Simulation summary

Crystal & Space group & Theory & Remark & Formation energy [eV per atom] \\
\hline
TiSnS4 & P3m1 & PET-OMat-S+D3(BJ) (machine-learned potential) & - & -0.94 \\
C14 Laves phase TiCr$_{2}$ & - & BLYP & doubtful: it includes the strain energy of another functional's geometry & -0.07 \\
Pb$_{2}$HgSn$_{2}$Te$_{5}$ & P4mm & SCAN & doubtful: it includes the strain energy of another functional's geometry & -0.11 \\
Co$_{2}$Ni$_{3}$CuAl$_{6}$ & Cm & RPBE & doubtful: it includes the strain energy of another functional's geometry & -0.52 \\
Sr$_{2}$ZrRuO$_{6}$ & I4/m & DFT-PBE & - & -2.54 \\
Hf$_{5}$Al$_{2}$C$_{3}$ & R-3m & DFT-PBEsol & doubtful: it includes the strain energy of another functional's geometry & -0.84 \\
CeAuSn & P6$_{3}$mc & SevenNet-l3i5 (machine-learned potential) & - & -0.72 \\
W₃ReS₄Se₄ & P3m1 & DFT (LDA) & doubtful: it includes the strain energy of another functional's geometry & -0.67 \\